Task: estimate the r2SCAN+rVV10 result for CsOsH2Br8 (P-1).
Answer: elastic constant (C11) 21.5 GPa, elastic constant (C12) 7.4 GPa, elastic constant (C13) 5.0 GPa, elastic constant (C22) 20.3 GPa, elastic constant (C23) 5.3 GPa and elastic constant (C33) 35.2 GPa

Task: estimate the r2SCAN result for La3Mg9Ag2 (Immm).
Answer: computed band gap 0.00 eV